With GGA-PBE, we obtain for zinc blende SiSn an energy relative to the R3m structure of -41.20 meV/atom.

Calculations on InGaO2 (Pna21) with rev-vdW-DF2 yield an energy relative to the R3m structure of -44.07 meV/atom.